Within rev-vdW-DF2, CH3CH adspecies on the Si termination of Mo3Si(110) (remark: this method missed its lab check) is found to have a formation energy with CH4(g) and H2(g) as reference states of 1.47 eV. Ba1 Ga2 H2 (P-3m1, trigonal) (crystal structure from r2SCAN) was studied in r²SCAN (remark: its Fermi surface is small, so slight doping could change this greatly), where its a-axis ρ₀λ figure of merit in the constant-mean-free-path approximation equals 167 ×10⁻¹⁶ Ω m², its ρλ along the c axis at constant λ equals 233 ×10⁻¹⁶ Ω m² and its product of bulk resistivity and electron mean free path ρ0λ (constant λ, conductivity averaged over directions) equals 184 ×10⁻¹⁶ Ω m². an M-phase (P21/c) ZrO2 (-101) film with 10 layers of metal ions and vacuum on both sides (without adsorbed species) was studied in LDA on r2SCAN+rVV10 geometries (remark: not checked against measurements), where its surface energy per unit area (mean of both faces) equals 1.52 J/m^2, its energy with respect to the bulk monoclinic (P21/c) phase equals 334.7 meV per cation and its vacuum-level difference ΔE_vac between the two sides (absolute value) equals 0.00 eV. An ordered monolayer of the phosphonic acid C6H6F9O3P (R-PO(OH)2 → RPO3H* + H*, R = 1H,1H,2H,2H-perfluorohexyl, H* on a surface anion) on pristine α-Al2O3(0001) (1-molecule cell, 2.56 molecules/nm²) was studied in BEEF-vdW on rev-vdW-DF2 geometries (remark: not checked against measurements; protons moved, so the layer isn't quite the equation's product; includes a rearrangement of the surface), where its monolayer formation energy per molecule from the uncoated substrate and the vapor (negative values favorable) equals -4.34 eV. gaseous SnMe(vinyl) (name: methyl(vinyl)tin) was studied in PBE0-D3(BJ)//ωB97X-D3(BJ) (remark: not checked against measurements), where its vertical IE equals 7.94 eV, its IE_ad equals 7.58 eV, its vertical electron affinity equals 0.80 eV, its EA_ad equals 0.94 eV and its vertical detachment energy of the anion equals 0.97 eV. Within transition-state theory on optB88-vdW//r2SCAN+rVV10, the reaction O-H* + HfCpCl3 → O-HfCl3* + CpH (HfCpCl3 = trichloro(cyclopentadienyl)hafnium) on non-crystalline Ta2O5 with 4.7 surface OH groups per square nanometer (supercell area 1.27 nm², p_gas = 10 Pa) (remark: r2SCAN+rVV10 missed its lab check on sticking probabilities; includes a surface proton's move; one patch of a glass that a learned potential made; other bonds change too; the slab has a lower form; with estimated vibrations) is found to have a log k (base 10, k in s⁻¹) for the surface reaction from the adsorbed state at 250 °C of 1.5. the gas-phase dissociative electron attachment e⁻ + SiEt(NMe2)3 → Si(NMe2)3⁻ + C2H5 was studied in B2GP-PLYP-D3(BJ)//ωB97X-D3(BJ) (remark: not checked against measurements), where its thermochemical threshold at 0 K equals 2.74 eV. The reaction Si-H* + SiMe3Cl → Si-Cl* + SiHMe3 (ligand's swap with surface hydrogen) on H-covered Si(100)-(2×1) at 1 ML (one H per dimer atom) (1.18 nm² surface cell) was studied in HSE06-D3(BJ)//r2SCAN+rVV10 (remark: not checked against measurements; the saddle covers only part of the step), where its Ea from the adsorbed state equals 1.61 eV, its ΔE‡ measured from the infinitely separated reactants equals 1.18 eV, its Eb,rev referenced to the adsorbed products equals 1.38 eV and its overall energy barrier including desorption (largest rise from any state to a later one) equals 1.61 eV. Al/Ta co-substituted rutile TiO2 (1 Al and 1 Ta per 8 f.u., each replacing one Ti) (most stable configuration found, (001)-oriented film, 0% in-plane biaxial strain, Cm symmetry, axes of the ideal rutile cell, a ≤ b) was studied in PBEsol on r2SCAN+rVV10 geometries (remark: this method missed its lab check), where its electronic contribution to the permittivity along a equals 6.50, its ion-clamped dielectric constant along b equals 6.50 and its high-frequency dielectric constant along c equals 7.51. the ligand-exchange pathway from MoCl4 + SiH2I2 to MoCl3I + SiH2ClI in the gas phase was studied in transition-state theory with Eckart tunneling on r2SCAN-D4//ωB97X-D3(BJ) (remark: not checked against measurements), where its log10 of the bimolecular rate constant in cm³/(molecule·s) at 100 °C (high-pressure limit) equals -23.8, its log10 of the bimolecular rate constant in cm³/(molecule·s) at 200 °C (high-pressure limit) equals -21.9, its log10 of the bimolecular rate constant in cm³/(molecule·s) at 300 °C (high-pressure limit) equals -20.7 and its log10 of the bimolecular rate constant in cm³/(molecule·s) at 400 °C (high-pressure limit) equals -19.8. the reaction SiCl(CH3)3* → SiCl(CH3)2* + CH3* on Ir(111) was studied in rev-vdW-DF2 (remark: this method missed its lab check; a lower path, on which other bonds change too, may exist), where its activation energy from the adsorbed reactant equals 1.39 eV and its ETS − E(gas-phase reactant) equals 0.76 eV. Within optB88-vdW//r2SCAN+rVV10, the reaction MoCl5 → MoCl4* + Cl* at a full inhibitor layer of 2,2,6,6-tetramethyl-3,5-heptanedione (enol) (bound by Hthd → C11H19O2* + ½ H2; 1.3 per nm²) on W (110), bare (1.48 nm² supercell) (remark: not checked against measurements; from a constrained structure, not a true saddle) is found to have a transition-state level, with the zero of energy at the separated reactants of -3.46 eV and a ΔETS, inhibited minus uninhibited surface, each at its best site of 2.54 eV. Within rev-vdW-DF2, an ordered monolayer of the alcohol C12H26O (R-OH → RO* + ½ H2, R = dodecyl) on bare (0001)-oriented ruthenium surface (2-molecule cell, 4.54 molecules/nm²) (remark: this kind of calculation missed its lab check; such changes were mostly too negative) is found to have a ΔΦ of -2.06 eV. C1 Cd1 Ti2 (P63/mmc, hexagonal) (crystal structure from r2SCAN) was studied in LAK + Boltzmann transport with a constant mean free path (remark: the same calculation in r2SCAN missed its lab check; so anisotropic that a polycrystal's value can lie far from the mean), where its Hall carrier concentration nH at 295 K (from the magnitude of the mean RH) equals 1.50 ×10²² cm⁻³ and its 295 K Hall mobility per nm of MFP equals 2.91 cm² V⁻¹ s⁻¹. Within r2SCAN+rVV10//rev-vdW-DF2, the reaction Co(acac)2* + O* → Co(CH3C(O)CHC(CH2)O)(acac)* + OH* on Co(0001) (acac: acetylacetonate) (remark: the same calculation in rev-vdW-DF2 missed its lab check; its magnetic state may differ from rev-vdW-DF2's; the barrier may be too low, as DFT didn't follow the whole path) is found to have a barrier height from the separately adsorbed reactants of 0.60 eV. an adlayer of C2H4 on Si-terminated MnP-type RhSi(011) (axes b < a < c) (1.58 nm² cell) was studied in rev-vdW-DF2 (remark: not checked against measurements), where its mean adsorption energy (per adsorbate, negative for favorable adsorption) at a surface density of 0.6 nm⁻² equals -1.03 eV, its mean adsorption energy (per adsorbate, negative for favorable adsorption) at a surface density of 4.4 nm⁻² equals -1.04 eV and its mean adsorption energy (per adsorbate, negative for favorable adsorption) at a surface density of 5.1 nm⁻² equals -1.06 eV.